- hydroxylated monoclinic HfO2(-111), with 2.3 terminal OH and 2.3 bridging OH per nm², F atom (bonded to C; one of 2 alike) of intact adsorbed CHF3, coverage 0.76 per nm²: r2SCAN ΔSCF on r2SCAN+rVV10 geometries (remark: its lab check passed, but had no case like this) binding energy Eb of the fluorine 1s level with respect to the vacuum level of the surface without adsorbates (calibrated to one measured line) 693.72 eV
- clean (110) surface of RuAl, F atom (bonded to Al and 2 Ru of the surface) of reacted NF3 (split into N (on Al and Ru) and 3 × F (on Al and Ru)), adsorbed at a surface density of 1.00 × 10¹⁴ per cm²: RPBE ΔSCF on r2SCAN+rVV10 geometries (remark: its lab check passed, but had no case like this; other products may be lower) F 1s BE (vs. EF, one-point calibration to experiment) 684.30 eV
- Mo(110) (clean surface), F atom (bonded to C, and to Mo of the surface; F-C 1.54 Å, F-surface Mo 2.28 Å) of intact adsorbed hexafluorobutadiene, adsorbed at a surface density of 0.89 × 10¹⁴ per cm²: r2SCAN ΔSCF on r2SCAN+rVV10 geometries (remark: its lab check passed, but had no case like this; at best metastable, as a reacted form is lower) F 1s BE (vs. EF, one-point calibration to experiment) 684.81 eV
- pristine p(2×2)-reconstructed Ge(100) with buckled dimers, F atom (bonded to Ge of the surface) of reacted NF3 (split into F2N (on Ge) and F (on Ge)), adsorbed at a surface density of 0.78 × 10¹⁴ per cm²: PBEsol ΔSCF on r2SCAN+rVV10 geometries (remark: other products may be lower) binding energy Eb of the fluorine 1s level with respect to the vacuum level of the surface without adsorbates (calibrated to one measured line) 688.88 eV
- pristine α-Al2O3(0001), F atom (bonded to C, and to Al of the surface) of intact adsorbed octafluorocyclobutane, adsorbed at a surface density of 0.73 × 10¹⁴ per cm²: PBEsol ΔSCF on r2SCAN+rVV10 geometries (remark: its lab check passed, but had no case like this; less sure, as electrons probably drifted into a level that the hole pulls down) binding energy Eb of the fluorine 1s level with respect to the vacuum level of the surface without adsorbates (calibrated to one measured line) 694.80 eV
- Cu(111) (clean surface), F atom (in F3S, which has no bond to the surface; bonded to S; one of 3 alike) of reacted SF6 (split into F3S (with no bond to the surface) and 3 × F (on Cu)), adsorbed at a surface density of 1.14 × 10¹⁴ per cm²: RPBE ΔSCF on r2SCAN+rVV10 geometries (remark: its lab check passed, but had no case like this; other products may be lower; a charge-transfer final state, so the main line may lie higher) F 1s BE (vs. EF, one-point calibration to experiment) 687.33 eV
- W(110) (clean surface), F atom (bonded to Si, and to W of the surface; F-Si 1.84 Å, F-surface W 2.12 Å; one of 2 alike) of intact adsorbed SiF4, adsorbed at a surface density of 0.88 × 10¹⁴ per cm²: RPBE ΔSCF on r2SCAN+rVV10 geometries (remark: its lab check passed, but had no case like this; partly dissociated, with a bond stretched by over 18%; at best metastable, as a reacted form is lower) F 1s BE (vs. EF, one-point calibration to experiment) 684.73 eV
- silanol-terminated SiO2 (α-cristobalite, (101) face) with 4.9 single ≡Si–OH sites per nm², F atom (in F3Ge; bonded to Ge; one of 3 alike) of reacted GeF4 (split into F3GeHO (with OH from the slab, with no bond to the surface) and F (on Si)), adsorbed at a surface density of 0.61 × 10¹⁴ per cm²: HSE06 ΔSCF on r2SCAN+rVV10 geometries (remark: its lab check passed, but had no case like this; other products may be lower) binding energy Eb of the fluorine 1s level with respect to the vacuum level of the surface without adsorbates (calibrated to one measured line) 692.24 eV
- bare Si(100), with buckled dimers (p(2×2)), F atom (bonded to Si of the surface) of reacted HF (split into F (on Si) and H (on Si)), coverage 0.85 per nm²: PBEsol ΔSCF on r2SCAN+rVV10 geometries (remark: other products may be lower) binding energy Eb of the fluorine 1s level with respect to the vacuum level of the surface without adsorbates (calibrated to one measured line) 690.55 eV
- a-Al2O3 on a-InGaZnO4, added F atom (bonded to 2 Al at 1.89 to 1.90 Å and 1 In at 2.40 Å; 0.7 Å into the amorphous Al2O3 from the interface) at an O vacancy with added 2 F (charge 0; 0.5 Å into the amorphous Al2O3 from the interface) in a stack: PBEsol ΔSCF on HSE06 geometries (remark: atoms' shifts narrowly missed their lab check; one small model of the interface; includes a wider rearrangement of the stack; atoms move off their sites) F 1s BE vs. amorphous InGaZnO4 VBM (calibrated to one measured line) 684.42 eV
- TiN(111), with a full layer of O in the places of the next N, and H on one O in three, F atom (in F2N; bonded to N, and to Ti of the surface) of reacted NF3 (split into F2N (on Ti) and F (on Ti)), coverage 1.08 per nm²: r2SCAN ΔSCF on r2SCAN+rVV10 geometries (remark: its lab check passed, but had no case like this; an idealized termination; other products may be lower) F 1s BE (vs. EF, one-point calibration to experiment) 685.70 eV
- p(2×2)-O/Ir(111) (0.25 ML, fcc hollow), F atom (bonded to Ir of the surface; one of 2 alike) of reacted XeF2 (split into Xe (on Ir) and 2 × F (on Ir)), adsorbed at a surface density of 0.98 × 10¹⁴ per cm²: PBEsol ΔSCF on r2SCAN+rVV10 geometries (remark: its lab check passed, but had no case like this; other products may be lower) F 1s BE (vs. EF, one-point calibration to experiment) 682.04 eV